DFT results

At the evGW0 from r2SCAN level, MgCdSe2 [P-4m2] shows a least direct gap by evGW0 of 3.23 eV.
According to evGW0 from r2SCAN, chalcopyrite LiAlTe₂ has a least direct gap by evGW0 of 3.93 eV.
At the evGW0 from r2SCAN level, Zn₃BeSe₄ (zinc beryllium selenide) [P4̄3m, cubic] shows a least direct gap by evGW0 of 3.55 eV.
According to evGW0 from r2SCAN, LaAsO3 [P21/m] has a least direct gap by evGW0 of 5.29 eV.
At the evGW0 from r2SCAN level, As4 Ga2 Ge1 Hg1 [I4̄2m, tetragonal] shows a least direct gap by evGW0 of 0.50 eV.
At the evGW0 from r2SCAN level, Zn3BeS4 [I-42m] shows a least direct gap by evGW0 of 4.61 eV.
According to evGW0 from r2SCAN, Ag1 In3 P2 Te2 [P4̄m2, tetragonal] has a least direct gap by evGW0 of 0.79 eV.
According to evGW0 from r2SCAN, Zn₂Al₂S₅ (zinc aluminum sulfide) [P2₁, monoclinic] has a least direct gap by evGW0 of 5.03 eV.